| formula | symmetry | system | method | specific surface energy [J m-2] |
|---|---|---|---|---|
| orthorhombic MgSb2 | Immm | (101) facet | r2SCAN+rVV10 | 0.41 |
| hcp Hf | P6_3/mmc | (21-30) facet | r2SCAN+rVV10 | 2.28 |
| triclinic V7CrLa8O32 | P1 | (111) facet | r²SCAN | 0.55 |
| cubic Al8Fe5 | I-43m | (111) facet | r²SCAN | 1.77 |
| tetragonal Ca5Ge3 | I4/mcm | (112) facet | r²SCAN | 0.76 |
| Ba12SrAu7 | R-3 | (4-1-32) surface | r²SCAN | 0.36 |
| tetragonal RuTa8 | I4/mmm | (310) facet | r2SCAN+rVV10 | 3.29 |
| PrGeSi | Imma | (015) surface | r²SCAN | 0.56 |